At the LDA (CP2K, on a learned potential's structure, mesh ang: 28, transmission mesh ang: 130) level, a Σ11(113) grain boundary in Cu with its roomy atom taken out and S for its tight atom, in a 2-fold cell shows a specific resistance of 0.835 fΩ m². According to r²SCAN (our DFT code, on a learned potential's structure), a Σ9(114) CSL boundary in molybdenum in its second atomic arrangement has a specific resistance of 0.967 fΩ m². At the LDA (CP2K, on a learned potential's structure, grid ry: 600, mesh ang: 28, transmission mesh ang: 130) level, a Σ11(332) grain boundary in W with B in hole 2 and O in hole 3 and P for its roomy atom shows a specific resistance of 1.561 fΩ m². According to LDA (CP2K, on a learned potential's structure), a Σ5(310) grain boundary in Mo with S at interstitial site 3 (2-fold supercell) has a specific resistance of 0.882 fΩ m². At the r²SCAN (CP2K, on a learned potential's structure, mesh ang: 28, transmission mesh ang: 130) level, a Σ = 5 (210) CSL boundary of Cu in its second atomic arrangement with O inserted in cavity no. 1 shows a specific resistance of 0.591 fΩ m². According to LDA (CP2K, on a learned potential's structure, mesh ang: 28, transmission mesh ang: 130), a Σ11(113) grain boundary in Cu has a specific resistance of 0.061 fΩ m². According to LDA (CP2K, on a learned potential's structure, mesh ang: 28, transmission mesh ang: 130), a (10-13) grain boundary in Ru with its tight atom taken out has a specific resistance of 0.558 fΩ m². At the LDA (CP2K, on a learned potential's structure) level, a (10-11) grain boundary in ruthenium doped substitutionally with oxygen at the site of large local atomic volume shows a specific resistance of 1.040 fΩ m². According to r²SCAN (CP2K, on a learned potential's structure, mesh ang: 28, transmission mesh ang: 130), Ru (10-14) GB with O_i (site 1) + C_Ru (loose site) + S_Ru (tight site) has a specific resistance of 0.934 fΩ m². According to r²SCAN (our DFT code, on a learned potential's structure, transmission mesh ang: 130), a Σ11(332) grain boundary in Mo with C in hole 3 and O for its roomy atom and O for its tight atom has a specific resistance of 1.618 fΩ m². According to LDA (SIESTA, on a learned potential's structure, single-ζ), a Σ5(210) grain boundary in copper with carbon segregated to interstitial site 3 has a specific resistance of 0.636 fΩ m². At the LDA (CP2K, on a learned potential's structure, mesh ang: 28, transmission mesh ang: 130) level, a Σ5(310) grain boundary in Mo with C in hole 1 and S for its roomy atom and S for its tight atom, in a 2-fold cell shows a specific resistance of 1.331 fΩ m².